Simulation summary

## glassy Ta0.5Ti0.32Bi0.18O2.16
r²SCAN+rVV10 results
remark: a learned potential made the glass; this method failed its lab check; its conductivities tend to be low
600 K thermal conductivity by the Allen-Feldman (AF) method: 0.871 W m-1 K-1

## glassy Sn0.66Zn0.27Hf0.07O1.73
r²SCAN+rVV10 results
remark: a learned potential made the glass; this method failed its lab check; its conductivities tend to be low
600 K thermal conductivity by the Allen-Feldman (AF) method: 0.932 W m-1 K-1

## glassy Se37Si34Te29
r²SCAN+rVV10 results
remark: a learned potential made the glass; this method failed its lab check; its conductivities tend to be low
600 K thermal conductivity by the Allen-Feldman (AF) method: 0.145 W m-1 K-1

## glassy Ge23S24Se53
r²SCAN+rVV10 results
remark: a learned potential made the glass; this method failed its lab check; its conductivities tend to be low
100 K thermal conductivity by the Allen-Feldman (AF) method: 0.117 W m-1 K-1
150 K thermal conductivity by the Allen-Feldman (AF) method: 0.125 W m-1 K-1
200 K thermal conductivity by the Allen-Feldman (AF) method: 0.128 W m-1 K-1
250 K thermal conductivity by the Allen-Feldman (AF) method: 0.130 W m-1 K-1
400 K thermal conductivity by the Allen-Feldman (AF) method: 0.133 W m-1 K-1
500 K thermal conductivity by the Allen-Feldman (AF) method: 0.133 W m-1 K-1

## glassy Si0.64C0.36 (mass density 2.618 g cm⁻³)
r²SCAN+rVV10 results
remark: a learned potential made the glass; this method failed its lab check; its conductivities tend to be low
100 K thermal conductivity by the Allen-Feldman (AF) method: 0.446 W m-1 K-1
150 K thermal conductivity by the Allen-Feldman (AF) method: 0.661 W m-1 K-1
200 K thermal conductivity by the Allen-Feldman (AF) method: 0.799 W m-1 K-1
250 K thermal conductivity by the Allen-Feldman (AF) method: 0.888 W m-1 K-1
400 K thermal conductivity by the Allen-Feldman (AF) method: 1.02 W m-1 K-1
500 K thermal conductivity by the Allen-Feldman (AF) method: 1.05 W m-1 K-1

## glassy Si0.66Ca0.21Y0.13OxNy (N/(N+O) = 0.29)
r²SCAN+rVV10 results
remark: a learned potential made the glass; this method failed its lab check; its conductivities tend to be low
600 K thermal conductivity by the Allen-Feldman (AF) method: 1.05 W m-1 K-1

## amorphous Al68Ti19Ba13 oxide
r²SCAN+rVV10 results
remark: a learned potential made the glass; this method failed its lab check; its conductivities tend to be low
600 K thermal conductivity by the Allen-Feldman (AF) method: 1.27 W m-1 K-1

## glassy Si0.73Al0.27OxNy (N/(N+O) = 0.2)
r²SCAN+rVV10 results
remark: a learned potential made the glass; this method failed its lab check; its conductivities tend to be low
100 K thermal conductivity by the Allen-Feldman (AF) method: 0.454 W m-1 K-1
150 K thermal conductivity by the Allen-Feldman (AF) method: 0.678 W m-1 K-1
200 K thermal conductivity by the Allen-Feldman (AF) method: 0.841 W m-1 K-1
250 K thermal conductivity by the Allen-Feldman (AF) method: 0.961 W m-1 K-1
400 K thermal conductivity by the Allen-Feldman (AF) method: 1.17 W m-1 K-1
500 K thermal conductivity by the Allen-Feldman (AF) method: 1.25 W m-1 K-1

## glassy Si0.79N0.11B0.1 (mass density 2.330 g cm⁻³)
r²SCAN+rVV10 results
remark: a learned potential made the glass; this method failed its lab check; its conductivities tend to be low
600 K thermal conductivity by the Allen-Feldman (AF) method: 0.818 W m-1 K-1

## glassy In0.57Ga0.33Al0.1O1.5
r²SCAN+rVV10 results
remark: a learned potential made the glass; this method failed its lab check; its conductivities tend to be low
600 K thermal conductivity by the Allen-Feldman (AF) method: 0.890 W m-1 K-1

## glassy In15Se77Te8
r²SCAN+rVV10 results
remark: a learned potential made the glass; this method failed its lab check; its conductivities tend to be low
600 K thermal conductivity by the Allen-Feldman (AF) method: 0.145 W m-1 K-1

## glassy Si0.74C0.26 (mass density 2.414 g cm⁻³)
r²SCAN+rVV10 results
remark: a learned potential made the glass; this method failed its lab check; its conductivities tend to be low
600 K thermal conductivity by the Allen-Feldman (AF) method: 0.892 W m-1 K-1

## glassy Te0.8As0.2
r²SCAN+rVV10 results
remark: a learned potential made the glass; this method failed its lab check; its conductivities tend to be low
600 K thermal conductivity by the Allen-Feldman (AF) method: 0.140 W m-1 K-1

## glassy Ga0.41In0.32Zn0.27O1.365
r²SCAN+rVV10 results
remark: a learned potential made the glass; this method failed its lab check; its conductivities tend to be low
600 K thermal conductivity by the Allen-Feldman (AF) method: 0.844 W m-1 K-1

## glassy Ge23Se42Te35
r²SCAN+rVV10 results
remark: a learned potential made the glass; this method failed its lab check; its conductivities tend to be low
100 K thermal conductivity by the Allen-Feldman (AF) method: 0.113 W m-1 K-1
150 K thermal conductivity by the Allen-Feldman (AF) method: 0.118 W m-1 K-1
200 K thermal conductivity by the Allen-Feldman (AF) method: 0.120 W m-1 K-1
250 K thermal conductivity by the Allen-Feldman (AF) method: 0.121 W m-1 K-1
400 K thermal conductivity by the Allen-Feldman (AF) method: 0.122 W m-1 K-1
500 K thermal conductivity by the Allen-Feldman (AF) method: 0.123 W m-1 K-1

## glassy Ge23S31Se46
r²SCAN+rVV10 results
remark: a learned potential made the glass; this method failed its lab check; its conductivities tend to be low
600 K thermal conductivity by the Allen-Feldman (AF) method: 0.140 W m-1 K-1

## glassy Ge8S50Te42
r²SCAN+rVV10 results
remark: a learned potential made the glass; this method failed its lab check; its conductivities tend to be low
600 K thermal conductivity by the Allen-Feldman (AF) method: 0.142 W m-1 K-1

## glassy Hf0.58Sr0.42O1.58
r²SCAN+rVV10 results
remark: a learned potential made the glass; this method failed its lab check; its conductivities tend to be low
100 K thermal conductivity by the Allen-Feldman (AF) method: 0.373 W m-1 K-1
150 K thermal conductivity by the Allen-Feldman (AF) method: 0.487 W m-1 K-1
200 K thermal conductivity by the Allen-Feldman (AF) method: 0.569 W m-1 K-1
250 K thermal conductivity by the Allen-Feldman (AF) method: 0.625 W m-1 K-1
400 K thermal conductivity by the Allen-Feldman (AF) method: 0.713 W m-1 K-1
500 K thermal conductivity by the Allen-Feldman (AF) method: 0.739 W m-1 K-1

## glassy C–H (69 at.% C and 31 at.% H, mass density 1.988 g cm⁻³)
r²SCAN+rVV10 results
remark: a learned potential made the glass; this method failed its lab check; its conductivities tend to be low
100 K thermal conductivity by the Allen-Feldman (AF) method: 0.401 W m-1 K-1
150 K thermal conductivity by the Allen-Feldman (AF) method: 0.664 W m-1 K-1
200 K thermal conductivity by the Allen-Feldman (AF) method: 0.905 W m-1 K-1
250 K thermal conductivity by the Allen-Feldman (AF) method: 1.11 W m-1 K-1
400 K thermal conductivity by the Allen-Feldman (AF) method: 1.56 W m-1 K-1
500 K thermal conductivity by the Allen-Feldman (AF) method: 1.75 W m-1 K-1

## glassy Ga5Ge23Se72
r²SCAN+rVV10 results
remark: a learned potential made the glass; this method failed its lab check; its conductivities tend to be low
600 K thermal conductivity by the Allen-Feldman (AF) method: 0.145 W m-1 K-1

## glassy Mg0.45Hf0.31Zr0.24O1.55
r²SCAN+rVV10 results
remark: a learned potential made the glass; this method failed its lab check; its conductivities tend to be low
600 K thermal conductivity by the Allen-Feldman (AF) method: 1.12 W m-1 K-1

## glassy As35Te65
r²SCAN+rVV10 results
remark: a learned potential made the glass; this method failed its lab check; its conductivities tend to be low
100 K thermal conductivity by the Allen-Feldman (AF) method: 0.128 W m-1 K-1
150 K thermal conductivity by the Allen-Feldman (AF) method: 0.132 W m-1 K-1
200 K thermal conductivity by the Allen-Feldman (AF) method: 0.134 W m-1 K-1
250 K thermal conductivity by the Allen-Feldman (AF) method: 0.134 W m-1 K-1
400 K thermal conductivity by the Allen-Feldman (AF) method: 0.135 W m-1 K-1
500 K thermal conductivity by the Allen-Feldman (AF) method: 0.136 W m-1 K-1

## glassy Al0.6La0.34Ta0.06O1.56
r²SCAN+rVV10 results
remark: a learned potential made the glass; this method failed its lab check; its conductivities tend to be low
100 K thermal conductivity by the Allen-Feldman (AF) method: 0.390 W m-1 K-1
150 K thermal conductivity by the Allen-Feldman (AF) method: 0.556 W m-1 K-1
200 K thermal conductivity by the Allen-Feldman (AF) method: 0.679 W m-1 K-1
250 K thermal conductivity by the Allen-Feldman (AF) method: 0.767 W m-1 K-1
400 K thermal conductivity by the Allen-Feldman (AF) method: 0.912 W m-1 K-1
500 K thermal conductivity by the Allen-Feldman (AF) method: 0.959 W m-1 K-1

## glassy Sn0.58Zn0.42O1.58
r²SCAN+rVV10 results
remark: a learned potential made the glass; this method failed its lab check; its conductivities tend to be low
600 K thermal conductivity by the Allen-Feldman (AF) method: 0.948 W m-1 K-1